First-principles data

β-Si3N4 in P63/m, +2.4% biaxial strain in the (0001) plane / GFN1-xTB (tight binding) / strain energy per atom: 16.31 meV/atom / average of the two in-plane principal stresses (tension taken as positive): 9.348 GPa
AgNi$_{4}$Co$_{3}$ in P2/m / DFT-PBE / volumetric mass density: 9.150 g/cm^3 / average nearest-neighbour interatomic distance: 2.476 Å / length of lattice vector a: 4.386 Å / b-axis lattice constant: 5.137 Å / c: 4.422 Å / β (conventional cell): 108.9 degrees
Zr$_{2}$CTe in P6$_{3}$/mmc / DFT-PBEsol / lowest ω$_{opt}$(Γ) (< 0 if imaginary): 93.13 cm-1
Al2NCl in P3m1, at 4 GPa / DFT (LDA) (remark: doubtful) / electronic DOS in a window of about ±0.4 eV centered on the Fermi energy: 0.152 states/eV per atom
Sn$_{2}$ZnMgO$_{6}$ in R3 / DFT-PBEsol / electron effective mass: 0.24 mₑ
KInTe2 in I4/mcm, +1.5% biaxial strain in the (110) plane / GLLB-SC / electron effective mass: 0.34 mₑ
NbGeSb in P4/nmm, +3% uniaxial strain along [110] / DFT-PBEsol / cell volume per atom: 19.1 A^3/atom
GaAlCr$_{2}$O$_{6}$ in R3 / DFT-PBEsol (remark: not the ground state) / cell volume per atom: 9.4 A^3/atom